First-principles data

MgSn5O6 (Pm), isolated sheet, 2 layers thick
functional: revTPSS
hole effective mass m_h* harmonically averaged over directions: 1.581 m_e